## adsorbed AlH$_2$I on Al/Ir-terminated IrAl(110)
RPBE//rev-vdW-DF2 results
remark: the same calculation in rev-vdW-DF2 missed its lab check on binding energies; a bond is so stretched that an adsorbate may be little more than its pieces
harmonic-oscillator adsorption free energy at 10 Pa, 200 °C: -1.81 eV
harmonic-oscillator adsorption free energy at 10 Pa, 300 °C: -1.55 eV
harmonic-oscillator adsorption free energy at 10 Pa, 400 °C: -1.30 eV

## MoF$_4$(ads) on Si-terminated MoSi$_2$(112), tetragonal phase
RPBE//rev-vdW-DF2 results
remark: the same calculation in rev-vdW-DF2 missed its lab check on binding energies; some starts fell apart, so it may be short-lived
harmonic-oscillator adsorption free energy at 10 Pa, 200 °C: -0.44 eV
harmonic-oscillator adsorption free energy at 10 Pa, 300 °C: -0.15 eV
harmonic-oscillator adsorption free energy at 10 Pa, 400 °C: 0.14 eV

## PH3 adsorbed on Al-terminated θ-CuAl2(001)
rev-vdW-DF2 results
remark: this method missed its lab check on binding energies
harmonic-oscillator adsorption free energy at 10 Pa, 200 °C: 0.58 eV
harmonic-oscillator adsorption free energy at 10 Pa, 300 °C: 0.79 eV
harmonic-oscillator adsorption free energy at 10 Pa, 400 °C: 1.00 eV

## c-C(CH$_2$CH$_3$)CH$_2$CH$_2$CH$_2$CH$_2$CH/Ru(0001)
rev-vdW-DF2 results
remark: this method missed its lab check on binding energies
harmonic-oscillator adsorption free energy at 10 Pa, 200 °C: -0.26 eV
harmonic-oscillator adsorption free energy at 10 Pa, 300 °C: 0.03 eV
harmonic-oscillator adsorption free energy at 10 Pa, 400 °C: 0.31 eV

## SiO on Ir(211)
optB88-vdW//rev-vdW-DF2 results
remark: the same calculation in rev-vdW-DF2 missed its lab check on binding energies
harmonic-oscillator adsorption free energy at 10 Pa, 200 °C: -2.52 eV
harmonic-oscillator adsorption free energy at 10 Pa, 300 °C: -2.26 eV
harmonic-oscillator adsorption free energy at 10 Pa, 400 °C: -2.01 eV

## NH3 adsorbed on Mo(110)
RPBE//rev-vdW-DF2 results
remark: the same calculation in rev-vdW-DF2 missed its lab check on binding energies
harmonic-oscillator adsorption free energy at 10 Pa, 200 °C: 0.46 eV
harmonic-oscillator adsorption free energy at 10 Pa, 300 °C: 0.67 eV
harmonic-oscillator adsorption free energy at 10 Pa, 400 °C: 0.88 eV

## adsorbed Al(C$_2$H$_5$)$_2$F on Al/Rh-terminated RhAl(110)
rev-vdW-DF2 results
remark: this method missed its lab check on binding energies
harmonic-oscillator adsorption free energy at 10 Pa, 200 °C: -0.41 eV
harmonic-oscillator adsorption free energy at 10 Pa, 300 °C: -0.11 eV
harmonic-oscillator adsorption free energy at 10 Pa, 400 °C: 0.19 eV

## SiF3CH3 adsorbed on Si-terminated PtSi(011) (axes b < a < c)
optB88-vdW//rev-vdW-DF2 results
remark: the same calculation in rev-vdW-DF2 missed its lab check on binding energies
harmonic-oscillator adsorption free energy at 10 Pa, 200 °C: 0.74 eV
harmonic-oscillator adsorption free energy at 10 Pa, 300 °C: 0.97 eV
harmonic-oscillator adsorption free energy at 10 Pa, 400 °C: 1.18 eV

## Si-terminated IrSi(011) slab (axes b < a < c) carrying adsorbed CO$_2$
optB88-vdW//rev-vdW-DF2 results
remark: the same calculation in rev-vdW-DF2 missed its lab check on binding energies
harmonic-oscillator adsorption free energy at 10 Pa, 200 °C: 0.23 eV
harmonic-oscillator adsorption free energy at 10 Pa, 300 °C: 0.48 eV
harmonic-oscillator adsorption free energy at 10 Pa, 400 °C: 0.72 eV

## chd adsorbed on Al-terminated Al3Ti(110), chd: 1,3-cyclohexadiene
optB88-vdW//rev-vdW-DF2 results
remark: the same calculation in rev-vdW-DF2 missed its lab check on binding energies
harmonic-oscillator adsorption free energy at 10 Pa, 200 °C: 0.42 eV
harmonic-oscillator adsorption free energy at 10 Pa, 300 °C: 0.68 eV
harmonic-oscillator adsorption free energy at 10 Pa, 400 °C: 0.93 eV

## cyclo[CH(SiH$_3$)CHCHCHCH]* on Co/Si-terminated CoSi(100)
r2SCAN+rVV10//rev-vdW-DF2 results
remark: the same calculation in rev-vdW-DF2 missed its lab check on binding energies; some starts fell apart, so it may be short-lived; the slab's lower magnetic state isn't used
harmonic-oscillator adsorption free energy at 10 Pa, 200 °C: -1.01 eV
harmonic-oscillator adsorption free energy at 10 Pa, 300 °C: -0.72 eV
harmonic-oscillator adsorption free energy at 10 Pa, 400 °C: -0.43 eV

## Ni(iPr-amd)2 adsorbed on Al/Ni-terminated NiAl(110), iPr-amd: N,N'-diisopropylacetamidinate
optB88-vdW//rev-vdW-DF2 results
remark: the same calculation in rev-vdW-DF2 missed its lab check on binding energies
harmonic-oscillator adsorption free energy at 10 Pa, 200 °C: -0.65 eV
harmonic-oscillator adsorption free energy at 10 Pa, 300 °C: -0.29 eV
harmonic-oscillator adsorption free energy at 10 Pa, 400 °C: 0.06 eV

## adsorbed CH$_3$OH on Si-terminated NiSi$_2$(111)
r2SCAN+rVV10//rev-vdW-DF2 results
remark: the same calculation in rev-vdW-DF2 missed its lab check on binding energies
harmonic-oscillator adsorption free energy at 10 Pa, 200 °C: 0.58 eV
harmonic-oscillator adsorption free energy at 10 Pa, 300 °C: 0.82 eV
harmonic-oscillator adsorption free energy at 10 Pa, 400 °C: 1.04 eV

## Al(CH$_3$CH(CH$_3$)O)Cl$_2$ bound to the Al termination of γ-TiAl(110)
RPBE//rev-vdW-DF2 results
remark: the same calculation in rev-vdW-DF2 missed its lab check on binding energies
harmonic-oscillator adsorption free energy at 10 Pa, 200 °C: -0.04 eV
harmonic-oscillator adsorption free energy at 10 Pa, 300 °C: 0.25 eV
harmonic-oscillator adsorption free energy at 10 Pa, 400 °C: 0.53 eV

## CH$_3$NHCHCH$_2$ on Ni(111)
r2SCAN+rVV10//rev-vdW-DF2 results
remark: the same calculation in rev-vdW-DF2 missed its lab check on binding energies
harmonic-oscillator adsorption free energy at 10 Pa, 200 °C: -0.34 eV
harmonic-oscillator adsorption free energy at 10 Pa, 300 °C: -0.06 eV
harmonic-oscillator adsorption free energy at 10 Pa, 400 °C: 0.22 eV

## O2 adsorbed on Si-terminated C54-TiSi2(111)
r2SCAN+rVV10//rev-vdW-DF2 results
remark: the same calculation in rev-vdW-DF2 missed its lab check on binding energies; some starts fell apart, so it may be short-lived
harmonic-oscillator adsorption free energy at 10 Pa, 200 °C: -1.15 eV
harmonic-oscillator adsorption free energy at 10 Pa, 300 °C: -0.91 eV
harmonic-oscillator adsorption free energy at 10 Pa, 400 °C: -0.67 eV

## MoF$_5$ adsorbate on the mixed molybdenum/nitrogen termination of beta-Mo$_2$N(001)
rev-vdW-DF2 results
remark: this method missed its lab check on binding energies
harmonic-oscillator adsorption free energy at 10 Pa, 200 °C: -3.90 eV
harmonic-oscillator adsorption free energy at 10 Pa, 300 °C: -3.58 eV
harmonic-oscillator adsorption free energy at 10 Pa, 400 °C: -3.26 eV

## atomic Cl adsorbed on Rh(111)
optB88-vdW//rev-vdW-DF2 results
remark: the same calculation in rev-vdW-DF2 missed its lab check on binding energies
harmonic-oscillator adsorption free energy at 10 Pa, 200 °C: -2.50 eV
harmonic-oscillator adsorption free energy at 10 Pa, 300 °C: -2.29 eV
harmonic-oscillator adsorption free energy at 10 Pa, 400 °C: -2.09 eV

## adsorbed CH$_3$CCH on Si-terminated TaSi$_2$(10-12)
RPBE//rev-vdW-DF2 results
remark: the same calculation in rev-vdW-DF2 missed its lab check on binding energies
harmonic-oscillator adsorption free energy at 10 Pa, 200 °C: -0.30 eV
harmonic-oscillator adsorption free energy at 10 Pa, 300 °C: -0.03 eV
harmonic-oscillator adsorption free energy at 10 Pa, 400 °C: 0.24 eV

## adsorbed MoF$_5$ on Si-terminated Mo$_3$Si(110)
r2SCAN+rVV10//rev-vdW-DF2 results
remark: the same calculation in rev-vdW-DF2 missed its lab check on binding energies; some starts fell apart, so it may be short-lived
harmonic-oscillator adsorption free energy at 10 Pa, 200 °C: -1.60 eV
harmonic-oscillator adsorption free energy at 10 Pa, 300 °C: -1.29 eV
harmonic-oscillator adsorption free energy at 10 Pa, 400 °C: -0.99 eV

## BCl$_3$ on Co(0001)
optB88-vdW//rev-vdW-DF2 results
remark: the same calculation in rev-vdW-DF2 missed its lab check on binding energies
harmonic-oscillator adsorption free energy at 10 Pa, 200 °C: -0.03 eV
harmonic-oscillator adsorption free energy at 10 Pa, 300 °C: 0.21 eV
harmonic-oscillator adsorption free energy at 10 Pa, 400 °C: 0.45 eV

## Al/Co-terminated CoAl(110) surface with adsorbed Al(CH$_3$CH(CH$_2$)CH$_3$)2Cl
r2SCAN+rVV10//rev-vdW-DF2 results
remark: the same calculation in rev-vdW-DF2 missed its lab check on binding energies; some starts fell apart, so it may be short-lived; the slab's lower magnetic state isn't used
harmonic-oscillator adsorption free energy at 10 Pa, 200 °C: -0.91 eV
harmonic-oscillator adsorption free energy at 10 Pa, 300 °C: -0.61 eV
harmonic-oscillator adsorption free energy at 10 Pa, 400 °C: -0.31 eV

## adsorbed HN(CH$_3$)$_2$ on ε-TaN(10-11) (N termination)
r2SCAN+rVV10//rev-vdW-DF2 results
remark: the same calculation in rev-vdW-DF2 missed its lab check on binding energies
harmonic-oscillator adsorption free energy at 10 Pa, 200 °C: -0.79 eV
harmonic-oscillator adsorption free energy at 10 Pa, 300 °C: -0.54 eV
harmonic-oscillator adsorption free energy at 10 Pa, 400 °C: -0.29 eV

## HCOOH adsorbed on Cu(111)
r2SCAN+rVV10//rev-vdW-DF2 results
remark: the same calculation in rev-vdW-DF2 missed its lab check on binding energies
harmonic-oscillator adsorption free energy at 10 Pa, 200 °C: 0.54 eV
harmonic-oscillator adsorption free energy at 10 Pa, 300 °C: 0.77 eV
harmonic-oscillator adsorption free energy at 10 Pa, 400 °C: 1.00 eV

## adsorbed C$_2$H$_6$ on N/Ti-terminated TiN(100)
r2SCAN+rVV10//rev-vdW-DF2 results
remark: the same calculation in rev-vdW-DF2 missed its lab check on binding energies
harmonic-oscillator adsorption free energy at 10 Pa, 200 °C: 0.67 eV
harmonic-oscillator adsorption free energy at 10 Pa, 300 °C: 0.86 eV
harmonic-oscillator adsorption free energy at 10 Pa, 400 °C: 1.05 eV

## NiCl2 adsorbed on Ni-terminated δ-Ni2Si(100) (axes b < a < c)
RPBE//rev-vdW-DF2 results
remark: the same calculation in rev-vdW-DF2 missed its lab check on binding energies
harmonic-oscillator adsorption free energy at 10 Pa, 200 °C: -1.44 eV
harmonic-oscillator adsorption free energy at 10 Pa, 300 °C: -1.17 eV
harmonic-oscillator adsorption free energy at 10 Pa, 400 °C: -0.91 eV

## WO$_2$I$_2$ on W(110)
RPBE//rev-vdW-DF2 results
remark: the same calculation in rev-vdW-DF2 missed its lab check on binding energies; some starts fell apart, so it may be short-lived
harmonic-oscillator adsorption free energy at 10 Pa, 200 °C: -2.01 eV
harmonic-oscillator adsorption free energy at 10 Pa, 300 °C: -1.72 eV
harmonic-oscillator adsorption free energy at 10 Pa, 400 °C: -1.42 eV

## Al(CH3CH(CH2)CH3)2(N(CH3)2) adsorbed on Al/Sc-terminated Al3Sc(111)
optB88-vdW//rev-vdW-DF2 results
remark: the same calculation in rev-vdW-DF2 missed its lab check on binding energies
harmonic-oscillator adsorption free energy at 10 Pa, 200 °C: -0.57 eV
harmonic-oscillator adsorption free energy at 10 Pa, 300 °C: -0.25 eV
harmonic-oscillator adsorption free energy at 10 Pa, 400 °C: 0.07 eV

## SiH3N(C(CH3)(NCH3))(CH3) adsorbed on Ru/Si-terminated CsCl-type RuSi(110)
r2SCAN+rVV10//rev-vdW-DF2 results
remark: the same calculation in rev-vdW-DF2 missed its lab check on binding energies; some starts fell apart, so it may be short-lived
harmonic-oscillator adsorption free energy at 10 Pa, 200 °C: -0.97 eV
harmonic-oscillator adsorption free energy at 10 Pa, 300 °C: -0.66 eV
harmonic-oscillator adsorption free energy at 10 Pa, 400 °C: -0.34 eV

## atomic Br adsorbed on Hf/N-terminated HfN(100)
r2SCAN+rVV10//rev-vdW-DF2 results
remark: the same calculation in rev-vdW-DF2 missed its lab check on binding energies; the program warned about an electronic state
harmonic-oscillator adsorption free energy at 10 Pa, 200 °C: -3.64 eV
harmonic-oscillator adsorption free energy at 10 Pa, 300 °C: -3.44 eV
harmonic-oscillator adsorption free energy at 10 Pa, 400 °C: -3.24 eV

## SiClI3 adsorbed on Si-terminated NbSi2(10-12)
rev-vdW-DF2 results
remark: this method missed its lab check on binding energies
harmonic-oscillator adsorption free energy at 10 Pa, 200 °C: 0.50 eV
harmonic-oscillator adsorption free energy at 10 Pa, 300 °C: 0.77 eV
harmonic-oscillator adsorption free energy at 10 Pa, 400 °C: 1.03 eV

## atomic Cl adsorbed on Ni/Si-terminated NiSi(010) (axes b < a < c)
optB88-vdW//rev-vdW-DF2 results
remark: the same calculation in rev-vdW-DF2 missed its lab check on binding energies
harmonic-oscillator adsorption free energy at 10 Pa, 200 °C: -2.61 eV
harmonic-oscillator adsorption free energy at 10 Pa, 300 °C: -2.41 eV
harmonic-oscillator adsorption free energy at 10 Pa, 400 °C: -2.21 eV